First-principles data

According to hybrid DFT (HSE06), orthorhombic RhV [Cmmm, orthorhombic] (uniaxial [001] strain of -0.8%) has a lowest optical-branch frequency at the BZ center (negative for an imaginary mode) of 155.2 cm-1.
According to rVV10, rhombohedral TiCu₂Br₆ [R3̄, rhombohedral] has a lowest optical-branch frequency at the BZ center (negative for an imaginary mode) of 43.34 cm-1.